We ran r²SCAN+rVV10 on tetragonal LaOBr(001) deposited on TiO2(100) [P42/mnm] and found that its work per unit area to separate the interface into two free surfaces is 0.194 J m⁻², its minimum atom–atom distance between film and substrate is 3.13 angstrom and its interfacial dipole is -0.211 eV.
When orthorhombic Nb5B6(010) deposited on orthorhombic YSi(111) is calculated with r²SCAN+rVV10, the work per unit area to separate the interface into two free surfaces is 3.17 J m⁻², the minimum atom–atom distance between film and substrate is 2.45 angstrom and the work function of Nb5B6 minus that of YSi is 0.432 eV.
When the Zn0.9375Mg0.0625S0.1875Se0.8125–Al0.9375Ga0.0625As0.9375Sb0.0625 heterointerface on GaAs(110) is calculated with HSE06 + SOC (remark: this method failed a lab check: barrier for electrons), the conduction band offset ΔE_c (positive if lower in Zn0.9375Mg0.0625S0.1875Se0.8125) is 0.191 eV.
When cubic CoGa(111) deposited on hexagonal MnTe(0001) is calculated with r²SCAN+rVV10, the minimum atom–atom distance between film and substrate is 2.55 angstrom and the interfacial dipole is -1.04 eV.